r²SCAN ΔSCF on r²SCAN+rVV10 geometries gives a surface Ni atom (bonded to 4 Si, and to Sn of the adsorbate; 0.1 Å above the adsorbate-free surface's top heavy atom) beside reacted Sn(NMe2)4 (split into C6H18N3Sn (on Ni and Si) and C2H6N (on Si)) on bare NiSi(010), in the setting Pnma, whose b is the shortest axis (coverage 0.44 per nm²) (remark: its lab check passed, but had no case like this; the thin slab distorts; the surface is metastable, as it has a lower form; its calibration, in a metal, may not carry over; other products may be lower) a binding energy of the Ni 2p3/2 photoemission line (zero at the Fermi level, calibrated using one measured line) of 853.23 eV.